First-principles data

r2SCAN+rVV10 gives rhombohedral Ca₆P₃N (R3̄, No. 148) (T = 300 K) a phonon thermal conductivity of 3.7 W/(m K), an isotopically pure lattice thermal conductivity of 3.8 W/(m K), a lattice thermal conductivity at a crystallite size of 100 nm of 2.5 W/(m K), a phonon thermal diffusivity Dph of 2.6 mm²/s, a ρc_v of 1.45 MJ/(m³ K) and a heat-capacity-weighted relative anharmonic linewidth (% of phonon frequency) of 1.9. DFT-r2SCAN predicts that monoclinic Cu₃AsSe₃S (Cm, No. 8) has a mean vibrational frequency of 155 cm^-1, a θD (from mean phonon frequency) of 297 K, a widest phononic band gap of 33 cm^-1, a phonon zero-point energy EZP of 28.8 meV/atom and a gravimetric heat capacity at constant volume (298 K) of 0.353 J g⁻¹ K⁻¹. r2SCAN+U predicts that orthorhombic ZnFeF₅·2H₂O (Imma, No. 74) has a hull distance of 0.0 meV/atom and a density of 3.21 g cm⁻³. DFT-r2SCAN predicts that monoclinic AgCrTeO₆ (Cc, No. 9) has a volume per atom of 12 Å3/atom. DFT-r2SCAN predicts that monoclinic SrAg₂GeSe₂S₂ (C2, No. 5) has an electron polaron coupling constant α of 1.11, a stabilisation energy of the electron polaron of 21 meV, a polaron effective mass m*p (electron) of 0.29 m₀, a Fröhlich coupling constant α for holes of 1.42, a hole polaron binding energy of 27 meV and a hole effective mass including the polaron correction of 0.52 m₀. DFT-r2SCAN gives monoclinic Gd₅Ru₂O₁₂ (C2/m, No. 12) a linear thermal expansion coefficient αa at 300 K of 5.8 ppm/°C, a thermal expansion coefficient along the b axis at 300 K of 8.4 ppm/°C and a c-axis CTE at 300 K of 5.1 ppm/°C. DFT-r2SCAN predicts that monoclinic MgZn₂Se₃ (Cc, No. 9) (T = 300 K) has a frequency at which the normalised accumulated lattice thermal conductivity reaches 50% of 40 cm^-1 and a frequency at which the normalised accumulated lattice thermal conductivity reaches 90% of 89 cm^-1. HSE06 with spin–orbit coupling gives conduction electrons in cubic Y₃Au₃Sb₄ (I4̄3d, No. 220) a 900 K Seebeck coefficient when doped to 1e+18 carriers per cubic centimeter of -474 μV/K, a 900 K Seebeck coefficient when doped to 1e+19 carriers per cubic centimeter of -415 μV/K, a 900 K Seebeck coefficient when doped to 1e+20 carriers per cubic centimeter of -235 μV/K and a 900 K Seebeck coefficient when doped to 1e+21 carriers per cubic centimeter of -81 μV/K.